DFT results

Within DFT-PBEsol, the (111) facet of cubic Fe<sub>3</sub>Ge in #221 (thickness t = 8.3 Å) is found to have a work function of 4.78 eV.